First-principles data

| compound | symmetry | system | method | result |
|---|---|---|---|---|
| InGa2AlO6 | Cm | -0.8% biaxial strain in the (001) plane | GGA-PBEsol | lattice constant a 12.43 angstrom; b-axis lattice constant 3.085 angstrom; lattice parameter c 5.934 angstrom; mass per unit volume 5.648 g/cc; avg. NN distance rNN 1.854 angstrom; d_min(Al–first shell) 1.764 angstrom |
| trigonal GaInSb₂ | P3m1 | - | GGA-PBE | lattice constant a 4.533 angstrom; lattice parameter c 7.476 angstrom; mass per unit volume 5.344 g/cc; avg. NN distance rNN 2.745 angstrom; d_min(In–first shell) 2.823 angstrom; longest In–X distance (X = first-shell neighbor) 2.872 angstrom |
| SnPt2Se6 | P-3m1 | - | PBE+D3(BJ) | lattice constant a 3.796 angstrom; lattice parameter c 15.61 angstrom; mass per unit volume 8.380 g/cc; avg. NN distance rNN 2.594 angstrom; d_min(Pt–first shell) 2.527 angstrom; longest Pt–X distance (X = first-shell neighbor) 2.535 angstrom |
| orthorhombic As₂TiW | Imm2 | +0.5% (010) biaxial strain | GGA-PBEsol | lattice constant a 3.346 angstrom; b-axis lattice constant 3.372 angstrom; lattice parameter c 11.45 angstrom; mass per unit volume 9.808 g/cc; avg. NN distance rNN 2.540 angstrom; d_min(As–first shell) 2.534 angstrom |